GGA-PBEsol run on RuAl [Pm-3m], adsorbed atomic C on the (110) surface, unreconstructed, with the step along [1-11], on the vicinal (5 4 -1) surface with terraces 10.9 Å wide, one C per 10.3 Å of step, with C at the step, bonded to 1 Ru of the step's edge, 1 Ru of the terrace, 1 Ru of the step's foot and 1 Al of the step's foot (remark: not checked against measurements) finished: energy relative to its best terrace site = -0.63 eV